First-principles data

low-cristobalite SiO2 (101) facet terminated by single silanols at 4.9/nm², Sn atom (bonded to 4 F, and to 2 O of the surface) of intact adsorbed SnF4, surface concentration Γ = 0.61 nm⁻²
functional: r2SCAN ΔSCF on r2SCAN+rVV10 geometries
remark: its lab check passed, but had no case like this; its calibration, in a metal, may not carry over
Sn 3d5/2 binding energy (referenced to the vacuum level of the adsorbate-free surface, calibrated to one measured line): 493.94 eV